{"formula": "monoclinic C22H14N2", "sg": "P21/c", "case": "at 4 GPa", "xc": "LDA", "computed smallest valence-to-conduction band gap at the same k-point [eV]": 1.984}
{"formula": "orthorhombic GeAsSe", "sg": "Pnna", "case": "ε_[100] = +1.5%, uniaxial", "xc": "HSE06+D3(BJ)", "computed smallest valence-to-conduction band gap at the same k-point [eV]": 2.413}
{"formula": "K4Li2AlGaP4", "sg": "I222", "case": "+0.75% biaxial strain in the (001) plane", "xc": "mBEEF", "computed smallest valence-to-conduction band gap at the same k-point [eV]": 2.420}
{"formula": "tetragonal K2CdTiO4", "sg": "I-4", "xc": "evGW0@PBEsol", "remark": "doubtful: differences from other cells or methods may come from unequal k-meshes, smearings or other settings", "computed smallest valence-to-conduction band gap at the same k-point [eV]": 5.255}